Compound  Symmetry  Case  Functional  Remark  Result
CsGaSe2-mC16  -  lattice parameters set to CsAlSe2 values  evGW@r2SCAN  -  calculated electronic band gap 4.76 eV
PbCdSSe  P3m1  -  DFT (r2SCAN)  -  ΔEf -0.69 eV atom⁻¹
orthorhombic As1 Pd1 Sb1  #31  +1.6% biaxial strain in (001), no Poisson relaxation  DFT (r2SCAN)  -  calculated electronic band gap 0.00 eV
LuSc2S3  P-3m1  -  DFT-PBEsol  -  V/N 17.6 Å³/atom
orthorhombic Cd3 Hg3 Se2 Te4  #21  -  PBEsol+D3(BJ)  -  largest normal-mode wavenumber at the simulation cell's Brillouin-zone center 196.6 1/cm
monoclinic ordered Mg0.5Cd0.5S0.25Te0.75  #8  pressurized to 0.5 GPa  DFT-PBEsol  without LO-TO splitting  maximum zone-center phonon frequency (no LO-TO splitting) 298 1/cm
rhombohedral N2 Na1 Sb1  #166  -  DFT (LDA)  -  calculated electronic band gap 1.96 eV
Ta3RuCN3  Pm  -  optPBE-vdW  -  ΔEf -0.71 eV atom⁻¹